Computed values

Task: estimate the HSE06 hybrid DFT result for a S_Si center in Si (silicon) (charge +1, spin 1/2, about Td symmetry, nucleus: Si with 4 Si at 2.34 to 2.37 Å, 2.34 Å from the atom with the most spin, mean of 12 alike) (remark: the isotropic part lacks core polarization).
Answer: isotropic part of the ²⁹Si hyperfine tensor 5.51 MHz and b(²⁹Si) (A∥ = a + 2b) 0.16 MHz

Task: estimate the r2SCAN meta-GGA result for Mg on B's site next to Si on B's site in h-BN in P63/mmc (at the measured lattice, charge 0) (remark: such values missed their lab check).
Answer: initial-state N 1s core-level shift ΔEB with respect to the perfect crystal for the atom at 1.1 Å from the defect centre -1.83 eV, initial-state N 1s core-level shift ΔEB with respect to the perfect crystal for the atom at 2.0 Å from the defect centre -0.11 eV, initial-state N 1s core-level shift ΔEB with respect to the perfect crystal for the atom at 2.1 Å from the defect centre -2.33 eV, initial-state N 1s core-level shift ΔEB with respect to the perfect crystal for the atom at 2.7 Å from the defect centre -0.07 eV, initial-state N 1s core-level shift ΔEB with respect to the perfect crystal for the atom at 2.9 Å from the defect centre -2.46 eV and initial-state N 1s core-level shift ΔEB with respect to the perfect crystal for the atom at 3.1 Å from the defect centre 1.75 eV

Q: What does PBEsol on r2SCAN+rVV10 geometries give for perovskite (SrTiO3)_8 containing 6 Sr-site Nd and 6 Ti-site Al (one quasi-random cell, stress-free, space group Amm2, pseudocubic axes a ≤ b ≤ c) (remark: not checked against measurements)?
A: The average oxygen Born charge along a is -2.54 e, the mean oxygen dynamical effective charge along the b axis is -2.53 e and the average c-axis Born charge of oxygen is -2.53 e.

Task: estimate the HSE06 hybrid DFT result for a H_i-Be_C pair in cubic diamond (carbon) (charge 0, spin 1/2, about Cs symmetry, nucleus: H with 1 C at 1.10 Å and 1 Be at 1.25 Å, part of the defect, 1.65 Å from the atom with the most spin) (remark: probably depends on the cell's size).
Answer: smallest-magnitude principal value of the ¹H hyperfine tensor 4.88 MHz, median-magnitude eigenvalue of A(¹H) -39.9 MHz and largest-magnitude eigenvalue of A(¹H) -45.6 MHz

Task: estimate the HSE06 on r2SCAN+rVV10 geometries result for HfO2:(Ca,Ta) in the polar Pca2₁ phase, on 3.12% and 6.25% of cation sites respectively (zero stress, single Hf29Ta2CaO64 SQS, lowest-energy unconstrained switching path found, 32 f.u. reversed).
Answer: calculated electronic band gap (at the transition state) 5.4 eV

Task: estimate the r2SCAN+rVV10 result for one Ne atom in MgSiO3 glass (at one cell's bottleneck, in a ring of 3 Mg, 3 Si and 6 O atoms, centred 1.6 Å from the nearest atom of the undisturbed glass, closest contact Ne to Mg 2.13 Å) (remark: not checked against measurements; a learned potential made the glass).
Answer: ETS − E_gas for permeation (TS: highest point of the easiest path through the glass, gas: free-gas reference state) 1.90 eV, bottleneck energy of the easiest diffusion path through the glass, relative to the most stable site 2.04 eV and ZPE correction to the activation energy of permeation 0.04 eV

Task: estimate the DFT (PBEsol) result for the band of the skeletal bend at CH bonded to two C and Ru (mixed with the Ru-C stretch of CH bonded to two C and Ru; the lower in wavenumber of 2 such; 2 modes per cell) at the reacting site before the step C5H5* + H* → CpH (earlier: CpH dissociates at a bond to H) on Ru(0001) with no preadsorbed species (simulation cell of 1.0 nm²) (remark: not checked against measurements).
Answer: IR band intensity per simulation cell (electric field along the surface normal) 0.4 km/mol

Q: What does one-shot HSE06 on r2SCAN+rVV10 orbitals and geometries give for a substrate-free film of 10 cation planes cut parallel to (110) from a halite-type ZnO crystal (Fm-3m) (2×2 slab model with a 51 Å² cross section, 5 H2O added to each of its two faces) (remark: not checked against measurements)?
A: The relative energy (bulk P63mc wurtzite plus free H2O at 0 K set to zero) is 195.5 meV per cation and the bulk energy of the source polymorph relative to wurtzite (P63mc) is 256.7 meV per cation.

Q: What does r2SCAN meta-GGA give for a free-standing 1.14 nm thick (100) film of Rh (rhodium metal) in Fm-3m (slab of 6 atomic layers, ordered Cl adlayer (6.9 atoms/nm²) on the top surface, 300 K, transport along [011]) (remark: not checked against measurements; magnetic here, unlike the bulk, perhaps spuriously; functionals differ widely on its moments)?
A: The conductance per unit width in the ballistic limit (Fermi energy shifted by -0.2 eV) is 19.6 G₀/nm, the conductance per unit width in the ballistic limit (Fermi energy shifted by -0.1 eV) is 19.1 G₀/nm, the conductance per unit width in the ballistic limit (Fermi energy shifted by +0.1 eV) is 19.4 G₀/nm and the conductance per unit width in the ballistic limit (Fermi energy shifted by +0.2 eV) is 19.4 G₀/nm.

Task: estimate the RPBE on r2SCAN+rVV10 geometries result for a shorted capacitor of polar (Pca21) Hf0.5Zr0.5O2 (001) between RuAl(110) electrodes (8 cation planes thick, ordered alloy, CsCl-type RuAl strained to fit the film, abrupt single-domain model, polarization counted from cubic fluorite, with 1/2 O removed for each outermost cation at its top interface) (remark: not checked against measurements; such voltages were far off in lab checks, mostly with the wrong sign).
Answer: (φn^top − φn^bottom)/e at zero displacement field -0.18 V

Task: estimate the RPBE//r2SCAN+rVV10 result for the reaction OH(surface) + HBr(g) → Br(surface) + H2O(g) on alpha-Al2O3 (0001) bearing 15.3 bridging OH per nm², with 10.2 OH per nm² replaced by Br (cell area 1.37 nm²) (remark: not checked against measurements; a rebuilt layer, which a real surface needn't reach).
Answer: ΔEr averaged over coverage from 0 to this value 0.14 eV and average reaction energy from 5.1 per nm² to this coverage 0.15 eV

Task: estimate the r2SCAN meta-GGA result for an O atom (bonded to 2 Ga and 1 Zn; 3.47 Å from the defect) at an O vacancy (charge +2; the missing O was bonded to 2 Ga and 1 Zn; nearest metals Zn at 1.8 Å, Ga at 2.1 Å, Ga at 2.6 Å, Zn at 3.0 Å and Ga at 3.3 Å) in a-GaZnO (Ga:Zn = 2:1) (remark: not checked against measurements; a learned potential made the glass; without the cell's charged background, about 0.2 eV higher per unit of positive charge; with the core hole its sign may differ).
Answer: O 1s binding energy shift in the initial-state approximation, relative to the O mean in the pristine film 0.02 eV and O 1s binding energy shift in the initial-state approximation, relative to the same atom without the defect -0.12 eV

Task: estimate the r2SCAN meta-GGA result for an ordered alloy with B on 1 of 8 In sites in InP (indium(III) phosphide) in F-43m (neutral In7BP8 supercell, space group F-43m, uniaxial tension along [111], all other stress components relaxed) (remark: the structure may change to another form before the highest stress; on a k-mesh that may miss the band edges).
Answer: calculated bandgap between the highest occupied and lowest unoccupied states when strained 20.3% in tension (zero if the guest species contributes free carriers) 0.00 eV, calculated bandgap between the highest occupied and lowest unoccupied states when strained 21.4% in tension (zero if the guest species contributes free carriers) 0.00 eV, calculated bandgap between the highest occupied and lowest unoccupied states when strained 22.8% in tension (zero if the guest species contributes free carriers) 0.00 eV and calculated bandgap between the highest occupied and lowest unoccupied states when strained 25.3% in tension (zero if the guest species contributes free carriers) 0.00 eV

Q: What does r2SCAN meta-GGA give for an O atom (bonded to 1 In and 2 Zn at 1.87 to 2.01 Å) in amorphous mixed oxide of indium, gallium and zinc in the atomic proportions 2:1:2 (no defects, quench #7) (remark: such values missed their lab check; a learned potential made the glass)?
A: The NQCC C_Q for ¹⁷O is 5.00 MHz and the ηQ is 0.32.

Q: What does HSE06 hybrid DFT give for a Pd_Al center in AlN (aluminum nitride) (charge +2, spin 1/2, about Cs symmetry, nucleus: N with 3 Al at 1.96 Å and 1 Pd at 2.00 Å, 2.0 Å from the atom with the most spin)?
A: The principal component of A(¹⁴N) with the smallest absolute value is 0.77 MHz, the intermediate-magnitude principal value of the ¹⁴N hyperfine tensor is -3.03 MHz, the largest-magnitude principal component of the nitrogen-14 hyperfine interaction is 5.56 MHz and the core polarisation term of the ¹⁴N isotropic HFCC is -0.20 MHz.

Q: What does r2SCAN+rVV10 give for a single B adatom on monolayer 1T-HfS2?
A: The nearest-neighbour distance to S at the saddle point for the most facile hop is 1.81 Å, the elevation above the unadsorbed surface's outermost atom at the activated state of the easiest hop is -0.29 Å, the q_Bader(TS), lowest-barrier hop is 0.53 e and the absolute Hirshfeld spin moment of the adatom at the saddle point of the easiest hop is 0.20 Bohr magnetons.